{"formula": "orthorhombic Au₃Ga", "sg": "Cmce, orthorhombic", "xc": "DFT (r2SCAN)", "cell volume per atom [A^3/atom]": 17.2}
{"formula": "ScNiZnSn", "sg": "F-43m", "xc": "DFT-PBEsol", "cell volume per atom [A^3/atom]": 16.0}
{"formula": "Rb3Ba2W2O8(AsO4)", "sg": "P1", "xc": "r2SCAN0", "cell volume per atom [A^3/atom]": 20.5}
{"formula": "tetragonal ZrNb₂N", "sg": "P4/nmm, tetragonal", "xc": "DFT (r2SCAN)", "cell volume per atom [A^3/atom]": 15.2}
{"formula": "HgZn3Se4", "sg": "P-43m", "xc": "r2SCAN+rVV10", "cell volume per atom [A^3/atom]": 23.9}
{"formula": "monoclinic Bi₄As₃Se", "sg": "Pm, monoclinic", "xc": "r2SCAN+rVV10", "cell volume per atom [A^3/atom]": 27.7}
{"formula": "tetragonal LiLaPt₂O₄", "sg": "P4₂/mmc, tetragonal", "xc": "DFT (r2SCAN)", "cell volume per atom [A^3/atom]": 12.5}
{"formula": "tetragonal Ga₂GeAs", "sg": "P4̄m2, tetragonal", "xc": "DFT (r2SCAN)", "cell volume per atom [A^3/atom]": 22.9}